PBEsol run on Sr3SeTeS (space group C2/m) (remark: doubtful: it relaxed to a cell whose proportions differ from the given one's by over 8%) finished: formation energy from the elements = -1.97 eV per atom
MS-B86bl run on Cd5S3Se2 (space group Cm), P substituting for S (site 1 of 2), 1 in 9 (remark: doubtful: it includes the strain energy of another functional's geometry) finished: substitution energy = 2.23 eV
PET-OMat-S (machine-learned potential) run on CuGa3Ge (space group P3121) finished: volume = 17.6 Å3/atom
HSE06 run on Hg2Zn3S4Se(100) surface (space group I-4m2), 7.9 Å thick layer finished: ionization potential = 6.22 eV